Computed values

compound & case & method & remark & result \\
\hline
Si–Si bond rupture in aqueous medium with HF as the etching species (silicon represented by the cluster Si(SiH$_{3}$)F$_{2}$–SiH$_{3}$) & microsolvated by 6 extra waters, 1 mol/L etchant, associative route & ωB97M-V/C-PCM//B3LYP-D4 & this method missed its lab check; the change with temperature is unreliable; B3LYP-D4 and ωB97M-V disagree, so the saddle may be misplaced & log10 of the per-bond transition state theory rate in s⁻¹ at 80 °C in 1 M etchant -1.7 \\
Ge–O bond cleavage in GeH$_{2}$(SiH$_{3}$)-OH (a cluster model of SiGe) by HF together with H$_{3}$O⁺ in aqueous solution & 1 M pre-complexed etchant, +3 explicit H2O, associative route & PBE0-D3(BJ)/SMD//B3LYP-D4 & this method missed its lab check; the change with temperature is unreliable; rough, as its top isn't a saddle & log10 of the Eyring rate constant per bond (s⁻¹) at 80 °C and 1 M preassociated etchant 7.2 \\
aqueous cleavage of the Ge-H bond of GeH(GeH3)2-H (a cluster model of germanium) by F⁻ with NH4⁺ & extra explicit H2O: 3, etchant: 1 mol/L, preassociated, pathway: direct, no adduct & PBE0-D3(BJ)/SMD//B3LYP-D4 & this method missed its lab check; the change with temperature is unreliable; ωB97M-V's barriers for Ge and SiGe are far above those from measured etch rates & log10 of the Eyring rate constant per bond (s⁻¹) at 80 °C and 1 M preassociated etchant -9.4 \\
the aqueous cleavage of the Si-N bond of Si(NH2)2-NH in the ring Si(NH2)2NH(SiH2NH) (a cluster model of silicon nitride) by H3PO4 & 3 further explicit waters, etchant at 1 mol/L, associative path & ωB97M-V/C-PCM//B3LYP-D4 & this method missed its lab check; the change with temperature is unreliable; ωB97M-V's Si-N barriers are far below those from measured etch rates & log10 of the per-bond transition state theory rate in s⁻¹ at 80 °C in 1 M etchant 8.8; log10 of the per-bond transition state theory rate in s⁻¹ at 160 °C in 1 M etchant 7.6 \\
aqueous cleavage of the Si-O bond of Si(CH3)3-OSiH3 (a cluster model of a low-k organosilicate) by acetic acid & microsolvated by 3 extra waters, 1 mol/L etchant, associative route & LC-ωPBE-D3(BJ)/SMD//B3LYP-D4 & this method missed its lab check; the change with temperature is unreliable & log10 of the per-bond transition state theory rate in s⁻¹ at 80 °C in 1 M etchant -6.3 \\
aqueous silicon–silicon bond oxidation in the SiH(SiH$_{3}$)F–SiH$_{3}$ cluster model of Si with peracetic acid as the oxidizer & stepwise oxidative pathway, 1 M etchant, 3 added explicit waters & ωB97M-V/C-PCM//B3LYP-D4 & this method missed its lab check; the change with temperature is unreliable & log10 of the per-bond transition state theory rate in s⁻¹ at 80 °C in 1 M etchant -2.1 \\
aqueous cleavage of the Si-O bond of SiF2-O in the ring SiF2O(SiH2O)4 (a cluster model of SiO2) by H3PO4 & microsolvated by 3 extra waters, 1 mol/L etchant, associative route & r²SCAN-D4/SMD//B3LYP-D4 & this method missed its lab check; the change with temperature is unreliable & log10 of the per-bond transition state theory rate in s⁻¹ at 80 °C in 1 M etchant 4.2; log10 of the per-bond transition state theory rate in s⁻¹ at 160 °C in 1 M etchant 3.7 \\
aqueous cleavage of the Hf-O bond of Hf(OH)3-OSi(OH)3 (a cluster model of a silicate of Hf) by acid hydrolysis with H3O⁺ & 3 additional explicit water molecules, 1 M etchant, hydrolysis & PBE0-D3(BJ)/SMD//B3LYP-D4 & this method missed its lab check; the change with temperature is unreliable; the metal has fewer neighbors than in many solids, so may react far more easily than its film; the metal may hold too few waters; ωB97M-V's barriers on metals are below measured ones; forms with a further bridge, which can be much lower, were left out & log10 of the per-bond transition state theory rate in s⁻¹ at 80 °C in 1 M etchant 4.2; log10 of the per-bond transition state theory rate in s⁻¹ at 160 °C in 1 M etchant 5.6 \\
oxidation of the Si–Ge bond in the SiGe cluster model SiH$_{3}$-GeH$_{3}$ by HO$_{2}$⁻ in water & stepwise oxidative pathway, 1 M etchant, 3 added explicit waters & DLPNO-CCSD(T)/CBS//B3LYP-D4 plus ωB97M-V/SMD solvation & this method missed its lab check; the change with temperature is unreliable; ωB97M-V's barriers for Ge and SiGe are far above those from measured etch rates & log10 of the per-bond transition state theory rate in s⁻¹ at 80 °C in 1 M etchant 5.8 \\
neutral hydrolysis of the Si–C bond of the SiC or SiCO model cluster SiF$_{3}$-CH$_{2}$SiH$_{3}$ in water & associative pathway in pure water, 3 extra explicit H2O & r²SCAN-D4/SMD//B3LYP-D4 & this method missed its lab check; the change with temperature is unreliable & common logarithm of the transition-state theory (TST) rate per bond per second in pure water at 80 °C -8.0; common logarithm of the transition-state theory (TST) rate per bond per second in pure water at 160 °C -5.7 \\
the aqueous oxidation of the Si-H bond of Si(GeH3)2(OH)-H (a cluster model of SiGe) by peracetic acid & 3 further explicit waters, etchant at 1 mol/L, multistep oxidation & LC-ωPBE-D3(BJ)/SMD//B3LYP-D4 & this method missed its lab check; the change with temperature is unreliable & log10 of the per-bond transition state theory rate in s⁻¹ at 80 °C in 1 M etchant -6.0 \\
the aqueous cleavage of the Ge-Sn bond of GeF3-SnH3 (a cluster model of GeSn) by F⁻ & 3 further explicit waters, etchant at 1 mol/L, associative path & PBE0-D3(BJ)/SMD//B3LYP-D4 & this method missed its lab check; the change with temperature is unreliable & log10 of the per-bond transition state theory rate in s⁻¹ at 80 °C in 1 M etchant -5.9 \\
aqueous cleavage of the Al-O bond of [C2H8AlO8]⁺ (SMILES O=C1[O][Al+:1](<-[OH2])(<-[OH2])(<-[OH2])(<-[OH2:2])[O]C1=O, between its mapped atoms) by water & model with 3 extra explicit waters, water-for-water substitution in pure water & LC-ωPBE-D3(BJ)/SMD//B3LYP-D4 & this method missed its lab check; the change with temperature is unreliable; ωB97M-V's barriers on metals are below measured ones & common logarithm of the transition-state theory (TST) rate per bond per second in pure water at 80 °C 7.9; common logarithm of the transition-state theory (TST) rate per bond per second in pure water at 160 °C 7.7 \\
Al–Sb bond cleavage in Al(OH)$_{2}$(H$_{2}$O)-SbH$_{2}$ (a cluster model of AlSb) by HBr in aqueous solution & via initial addition of the incoming ligand to the metal, 1 M etchant as a preformed complex, 3 added explicit waters & PBE0-D3(BJ)/SMD//B3LYP-D4 & this method missed its lab check; the change with temperature is unreliable; the metal has fewer neighbors than in many solids, so may react far more easily than its film; the metal may hold too few waters; ωB97M-V's barriers on metals are below measured ones & log10 of the Eyring rate constant per bond (s⁻¹) at 80 °C and 1 M preassociated etchant 6.3 \\
aqueous cleavage of the Si-O bond of Si(CH3)3-OSi(OH)3 (a cluster model of a silylated oxide or low-k film) by water (helped by NH4⁺) & reactants plus 3 explicit H2O, etchant conc. 1 M, direct non-adduct route & r²SCAN-D4/SMD//B3LYP-D4 & this method missed its lab check; the change with temperature is unreliable & log10 of the per-bond transition state theory rate in s⁻¹ at 80 °C in 1 M etchant -7.1 \\
breaking of the Si-O bond in a cluster model of SiO$_{2}$, Si(OH)F$_{2}$-OSiH$_{3}$, on reaction with OH⁻ in the aqueous phase & microsolvated by 3 extra waters, 1 mol/L etchant, associative route & r²SCAN-D4/SMD//B3LYP-D4 & this method missed its lab check; the change with temperature is unreliable & log10 of the per-bond transition state theory rate in s⁻¹ at 80 °C in 1 M etchant 5.0 \\
breaking of the Si-Sn bond in a cluster model of SiGeSn, SiH$_{3}$-SnH$_{3}$, on reaction with OH⁻ in the aqueous phase & microsolvated by 3 extra waters, 1 mol/L etchant, associative route & r²SCAN-D4/SMD//B3LYP-D4 & this method missed its lab check; the change with temperature is unreliable & log10 of the per-bond transition state theory rate in s⁻¹ at 80 °C in 1 M etchant 3.7 \\
aqueous cleavage of the Si-H bond of Si(SiH3)(PH2)(OH)-H (a cluster model of silicon with phosphorus) by HF & microsolvated by 3 extra waters, 1 mol/L etchant, associative route & r²SCAN-D4/SMD//B3LYP-D4 & this method missed its lab check; the change with temperature is unreliable & log10 of the per-bond transition state theory rate in s⁻¹ at 80 °C in 1 M etchant 4.4 \\
the aqueous oxidation of the Si-Si bond of Si(OH)F2-SiH3 (a cluster model of silicon) by H2O2 & 3 further explicit waters, etchant at 1 mol/L, multistep oxidation & DLPNO-CCSD(T)/CBS//B3LYP-D4 plus ωB97M-V/SMD solvation & this method missed its lab check; the change with temperature is unreliable & log10 of the per-bond transition state theory rate in s⁻¹ at 80 °C in 1 M etchant -0.5 \\
aqueous-phase scission of the silicon–oxygen bond in Si(OH)$_{3}$-OSi(OH)$_{3}$ (a molecular model for SiO$_{2}$) by the F⁻ ion & 1 further explicit water, etchant at 1 mol/L, associative path & DLPNO-CCSD(T)/CBS//B3LYP-D4 plus ωB97M-V/SMD solvation & this method missed its lab check; the change with temperature is unreliable; with so few waters the separated reactants lie too high, so the etchant seems too reactive & log10 of the per-bond transition state theory rate in s⁻¹ at 80 °C in 1 M etchant 6.4 \\
aqueous oxidation of the Si-Si bond of Si(GeH3)2(OH)-SiH3 (a cluster model of SiGe) by HO2⁻ & stepwise oxidative pathway, 1 M etchant, 3 added explicit waters & ωB97M-V/C-PCM//B3LYP-D4 & this method missed its lab check; the change with temperature is unreliable & log10 of the per-bond transition state theory rate in s⁻¹ at 80 °C in 1 M etchant 6.9 \\
wet chemical oxidation of the Si-Ge bond in SiGe (cluster model SiH$_{3}$-GeH$_{3}$) by aqueous H$_{2}$O$_{2}$ & stepwise oxidative pathway, 1 M etchant, 3 added explicit waters & PBE0-D3(BJ)/SMD//B3LYP-D4 & this method missed its lab check; the change with temperature is unreliable; ωB97M-V's barriers for Ge and SiGe are far above those from measured etch rates & log10 of the per-bond transition state theory rate in s⁻¹ at 80 °C in 1 M etchant -6.5 \\
breaking of the Si-Ge bond in a cluster model of SiGe, SiH$_{2}$(OH)-Ge(SiH$_{3}$)$_{3}$, on reaction with OH⁻ in the aqueous phase & reactants plus 3 explicit H2O, etchant conc. 1 M, direct non-adduct route & LC-ωPBE-D3(BJ)/SMD//B3LYP-D4 & this method missed its lab check; the change with temperature is unreliable; ωB97M-V's barriers for Ge and SiGe are far above those from measured etch rates & log10 of the per-bond transition state theory rate in s⁻¹ at 80 °C in 1 M etchant 2.9 \\
hydrolysis of the Ge-H bond of Ge(SiH$_{3}$)(OH)$_{2}$-H (SiGe cluster model) in water & associative pathway in pure water, 3 extra explicit H2O & r²SCAN-D4/SMD//B3LYP-D4 & this method missed its lab check; the change with temperature is unreliable; ωB97M-V's barriers for Ge and SiGe are far above those from measured etch rates & common logarithm of the transition-state theory (TST) rate per bond per second in pure water at 80 °C -4.9; common logarithm of the transition-state theory (TST) rate per bond per second in pure water at 160 °C -3.2 \\
the aqueous cleavage of the Si-C bond of Si(OH)3-CH2SiH3 (a cluster model of SiC or SiCO) by F⁻ & no further explicit waters, etchant at 1 mol/L, associative path & r²SCAN-D4/SMD//B3LYP-D4 & this method missed its lab check; the change with temperature is unreliable; B3LYP-D4 and ωB97M-V disagree, so the saddle may be misplaced; with so few waters the separated reactants lie too high, so the etchant seems too reactive & log10 of the per-bond transition state theory rate in s⁻¹ at 80 °C in 1 M etchant 0.6 \\
Si–N bond-breaking reaction between OH⁻ and a cluster mimicking silicon nitride (Si(NH2)3-NHSi(OH)3) under aqueous conditions & 3 additional explicit H₂O, etchant at 1 mol L⁻¹, associative reaction path & LC-ωPBE-D3(BJ)/SMD//B3LYP-D4 & this method missed its lab check; the change with temperature is unreliable; ωB97M-V's Si-N barriers are far below those from measured etch rates & log10 of the per-bond transition state theory rate in s⁻¹ at 80 °C in 1 M etchant 3.4 \\
cleavage of the Ge-H bond in GeH(GeH$_{3}$)$_{2}$-H (Ge cluster model) by aqueous HF$_{2}$⁻ & 1 further explicit water, etchant at 1 mol/L, direct path with no adduct & LC-ωPBE-D3(BJ)/SMD//B3LYP-D4 & this method missed its lab check; the change with temperature is unreliable; with so few waters the separated reactants lie too high, so the etchant seems too reactive; ωB97M-V's barriers for Ge and SiGe are far above those from measured etch rates & log10 of the per-bond transition state theory rate in s⁻¹ at 80 °C in 1 M etchant -9.6 \\
Si–O scission by OH⁻(aq) in the SiF$_{3}$-OGe(OH)$_{3}$ cluster representing the oxide of SiGe & microsolvated by 3 extra waters, 1 mol/L etchant, associative route & PBE0-D3(BJ)/SMD//B3LYP-D4 & this method missed its lab check; the change with temperature is unreliable & log10 of the per-bond transition state theory rate in s⁻¹ at 80 °C in 1 M etchant 2.6 \\
Si-Cl cleavage by OH⁻(aq) in SiH$_{3}$-Cl & reactants plus 3 explicit H2O, etchant conc. 1 M, direct non-adduct route & DLPNO-CCSD(T)/CBS//B3LYP-D4 plus ωB97M-V/SMD solvation & this method missed its lab check; the change with temperature is unreliable; rough, as its top isn't a saddle & log10 of the per-bond transition state theory rate in s⁻¹ at 80 °C in 1 M etchant 6.7 \\
the aqueous cleavage of the Si-Si bond of SiH2(OH)-Si(SiH3)3 (a cluster model of silicon) by water & 3 further explicit waters, in pure water, direct path with no adduct & PBE0-D3(BJ)/SMD//B3LYP-D4 & this method missed its lab check; the change with temperature is unreliable & common logarithm of the transition-state theory (TST) rate per bond per second in pure water at 80 °C 0.8; common logarithm of the transition-state theory (TST) rate per bond per second in pure water at 160 °C 1.8 \\
the aqueous cleavage of the Si-Si bond of SiH2(OH)-Si(GeH3)3 (a cluster model of SiGe) by HF & 3 further explicit waters, etchant at 1 mol/L, associative path & PBE0-D3(BJ)/SMD//B3LYP-D4 & this method missed its lab check; the change with temperature is unreliable & log10 of the per-bond transition state theory rate in s⁻¹ at 80 °C in 1 M etchant 1.5 \\
the aqueous cleavage of the Si-N bond of Si(NH2)2F-NHSiH3 (a cluster model of silicon nitride) by F⁻ & 2 further explicit waters, etchant at 1 mol/L, associative path & PBE0-D3(BJ)/SMD//B3LYP-D4 & this method missed its lab check; the change with temperature is unreliable; ωB97M-V's Si-N barriers are far below those from measured etch rates & log10 of the per-bond transition state theory rate in s⁻¹ at 80 °C in 1 M etchant 0.3 \\